First-principles data

1. isolated slab with 10 metal-atom layers built from bulk P21/c Hf$_{0.5}$Zr$_{0.5}$O$_{2}$ in the (011) orientation, bare, with alternating planes of hafnium and zirconium: r²SCAN+rVV10 (remark: this method missed its lab check) interlayer relaxation between cation layers 1 and 2 relative to the bulk (numbered from the surface, averaged over both faces) -17.4 %, interlayer relaxation between cation layers 2 and 3 relative to the bulk (numbered from the surface, averaged over both faces) 6.0 %, interlayer relaxation between cation layers 3 and 4 relative to the bulk (numbered from the surface, averaged over both faces) -2.9 %, interlayer relaxation between cation layers 4 and 5 relative to the bulk (numbered from the surface, averaged over both faces) 1.0 %, interlayer relaxation between cation layers 5 and 6 relative to the bulk (numbered from the surface, averaged over both faces) -1.2 %
2. free-standing (010) slab of polar orthorhombic (Pca21) ZrO$_{2}$ with 6 cation layers, polar axis along c, 1 O per surface replaced by 2 F each, per 27 Å² cell: r²SCAN+rVV10 (remark: not checked against measurements) interlayer relaxation between cation layers 1 and 2 relative to the bulk (numbered from the surface, averaged over both faces) -0.7 %, interlayer relaxation between cation layers 2 and 3 relative to the bulk (numbered from the surface, averaged over both faces) 0.2 %, interlayer relaxation between cation layers 3 and 4 relative to the bulk (numbered from the surface, averaged over both faces) -0.7 %
3. isolated slab with 5 metal-atom layers built from bulk P21/c HfO$_{2}$ in the (111) orientation, surface excess of 1 O per 49 Å² on each side, as peroxo species: r²SCAN+rVV10 (remark: not checked against measurements) interlayer relaxation between cation layers 1 and 2 relative to the bulk (numbered from the surface, averaged over both faces) -0.2 %, interlayer relaxation between cation layers 2 and 3 relative to the bulk (numbered from the surface, averaged over both faces) 0.3 %